First-principles data

## InGaZnO₄ in the amorphous state, Zn atom (bonded to 4 O; 3.04 Å from the defect) at interstitial H (charge -1; as H on metal; nearest metals Zn at 1.6 Å, Zn at 1.7 Å, Zn at 3.0 Å, Ga at 3.1 Å and Zn at 3.2 Å)
HSE06 on r2SCAN geometries results
remark: such values missed their lab check; a learned potential made the glass; usually not the lowest form at this charge
QCC C_Q for Zn-67: 32.3 MHz